Within TM, substitutional O on the N site (O_{N}) (next to 3 Mo and 3 Zr) in MoZrN2 (space group Pnma) (1 in every 16 substituted) (remark: doubtful: it includes the strain energy of another functional's geometry) is found to have a ΔE_sub of -1.31 eV.

Within WC, substitutional Li on the Al site (Li_{Al}) in B2 AlRh (space group Pm-3m) (1 in every 16 substituted) (remark: doubtful: it includes the strain energy of another functional's geometry) is found to have a ΔE_sub of 0.58 eV.